Q: What does r2SCAN give for a W atom occupying a Si lattice site in silicon carbodiimide nitride (Aea2)?
A: The Bader charge of the W atom (defect charge +2) is 2.66 e, the Bader charge of the W atom (defect charge +1) is 2.40 e, the Bader charge of the W atom (defect charge 0) is 2.12 e, the Bader charge of the W atom (defect charge -2) is 2.00 e, the Bader charge of the W atom (defect charge -3) is 1.54 e and the Bader charge of the W atom (defect charge -4) is 1.26 e.